DFT results

Formula  Space group  Method  Average plasma frequency [eV]
Ni2SbTe  P-6m2, hexagonal  r2SCAN, from the Fermi surface  5.42